[a search for surface states (r²SCAN)] ilmenite-type magnesium metastannate, face: (0 1 2): calculated part of the gap that surface states fill = 0.93 eV, calculated reach of filled surface states into the gap = 0.65 eV, calculated reach of empty surface states into the gap = 0.29 eV
[a search for surface states (r²SCAN)] ilmenite-type ZnSnO3 (R-3), face: (0 1 2): calculated part of the gap that surface states fill = 0.33 eV, calculated reach of filled surface states into the gap = 0.31 eV, calculated reach of empty surface states into the gap = 0.02 eV
[a search for surface states (r²SCAN)] Ti3GeO8 (Immm) (remark: may differ on a face or cut of like energy): calculated part of the gap that surface states fill = 0.16 eV, calculated reach of filled surface states into the gap = 0.00 eV, calculated reach of empty surface states into the gap = 0.16 eV
[a search for surface states (r²SCAN)] Cu2ZnSiTe2S2 (C2) (remark: a learned potential puts a cut that couldn't be used 0.09 J/m² lower): calculated part of the gap that surface states fill = 0.62 eV, calculated reach of filled surface states into the gap = 0.00 eV, calculated reach of empty surface states into the gap = 0.62 eV
[a search for surface states (r²SCAN)] Ga2Si2O7 (C2/c) (remark: may differ on a face or cut of like energy): calculated part of the gap that surface states fill = 0.64 eV, calculated reach of filled surface states into the gap = 0.09 eV, calculated reach of empty surface states into the gap = 0.55 eV
[a search for surface states (r²SCAN)] zinc-blende aluminum arsenide, face: (1 1 0), atoms: as cut: calculated part of the gap that surface states fill = 0.75 eV, calculated reach of filled surface states into the gap = 0.18 eV, calculated reach of empty surface states into the gap = 0.56 eV
[a search for surface states (r²SCAN)] Ag2HgSnSeS3 (P1) (remark: a learned potential puts a cut that couldn't be used 0.12 J/m² lower; a narrow gap among heavy atoms, without spin-orbit coupling): calculated part of the gap that surface states fill = 0.09 eV, calculated reach of filled surface states into the gap = 0.09 eV, calculated reach of empty surface states into the gap = 0.00 eV
[a search for surface states (r²SCAN)] ordered In1.5Ga0.5O3 (R-3), face: (1 2 2) (remark: may differ on a face or cut of like energy): calculated part of the gap that surface states fill = 0.86 eV, calculated reach of filled surface states into the gap = 0.86 eV, calculated reach of empty surface states into the gap = 0.00 eV
[a search for surface states (r²SCAN)] pyrochlore Nd2Pt2O7, face: (2 1 1) (remark: may differ on a face or cut of like energy; 4f levels left out): calculated part of the gap that surface states fill = 1.41 eV
[a search for surface states (r²SCAN+rVV10)] TlTeS (P21/c) (remark: may differ on a face or cut of like energy; a narrow gap among heavy atoms, without spin-orbit coupling): calculated part of the gap that surface states fill = 0.00 eV, calculated reach of filled surface states into the gap = 0.00 eV, calculated reach of empty surface states into the gap = 0.00 eV
[a search for surface states (r²SCAN)] Sc4C3 (I-43d), face: (1 0 0), atoms: as cut: calculated part of the gap that surface states fill = 0.58 eV
[a search for surface states (r²SCAN)] SrCu2GeSe4 (Ama2), face: (0 1 0) (remark: may differ on a face or cut of like energy): calculated part of the gap that surface states fill = 0.15 eV, calculated reach of filled surface states into the gap = 0.13 eV, calculated reach of empty surface states into the gap = 0.02 eV
[a search for surface states (r²SCAN)] TiSnO4 (I41md): calculated part of the gap that surface states fill = 0.31 eV, calculated reach of filled surface states into the gap = 0.00 eV, calculated reach of empty surface states into the gap = 0.31 eV
[a search for surface states (r²SCAN)] orthorhombic lanthanum yttrium oxide (Pnma), face: (1 2 1), atoms: as cut: calculated part of the gap that surface states fill = 2.58 eV, calculated reach of filled surface states into the gap = 1.84 eV, calculated reach of empty surface states into the gap = 0.74 eV
[a search for surface states (r²SCAN)] chalcopyrite CdGeP2 (I-42d), face: (1 1 0): calculated part of the gap that surface states fill = 0.31 eV, calculated reach of filled surface states into the gap = 0.00 eV, calculated reach of empty surface states into the gap = 0.31 eV
[a search for surface states (r²SCAN)] anglesite (lead sulfate), face: (1 0 1), atoms: as cut: calculated part of the gap that surface states fill = 2.07 eV, calculated reach of filled surface states into the gap = 0.32 eV, calculated reach of empty surface states into the gap = 1.75 eV
[a search for surface states (r²SCAN)] ZnBeTe2 (I-42d) (remark: may differ on a face or cut of like energy): calculated part of the gap that surface states fill = 0.14 eV, calculated reach of filled surface states into the gap = 0.00 eV, calculated reach of empty surface states into the gap = 0.14 eV
[a search for surface states (r²SCAN)] Th3AsN3 (R3m): calculated part of the gap that surface states fill = 0.14 eV, calculated reach of filled surface states into the gap = 0.01 eV, calculated reach of empty surface states into the gap = 0.13 eV
[a search for surface states (r²SCAN+rVV10)] CuAu-ordered GaAlAs2 (P-4m2), face: (1 1 2): calculated part of the gap that surface states fill = 0.23 eV, calculated reach of filled surface states into the gap = 0.00 eV, calculated reach of empty surface states into the gap = 0.23 eV
[a search for surface states (r²SCAN)] orthorhombic beryllium silicon nitride, face: (1 2 0): calculated part of the gap that surface states fill = 3.00 eV, calculated reach of filled surface states into the gap = 1.16 eV, calculated reach of empty surface states into the gap = 1.84 eV
[a search for surface states (r²SCAN)] T2-MgAl2C2, face: (1 0 0): calculated part of the gap that surface states fill = 0.75 eV, calculated reach of filled surface states into the gap = 0.00 eV, calculated reach of empty surface states into the gap = 0.75 eV
[a search for surface states (r²SCAN)] CdBeS2 (I-42d) (remark: may differ on a face or cut of like energy): calculated part of the gap that surface states fill = 0.00 eV, calculated reach of filled surface states into the gap = 0.00 eV, calculated reach of empty surface states into the gap = 0.00 eV
[a search for surface states (r²SCAN)] BaLaCuSe3 (Pnma), face: (0 0 1): calculated part of the gap that surface states fill = 0.24 eV, calculated reach of filled surface states into the gap = 0.17 eV, calculated reach of empty surface states into the gap = 0.06 eV
[a search for surface states (r²SCAN)] HfSnO4 (P2/c) (remark: may differ on a face or cut of like energy): calculated part of the gap that surface states fill = 1.33 eV, calculated reach of filled surface states into the gap = 0.60 eV, calculated reach of empty surface states into the gap = 0.72 eV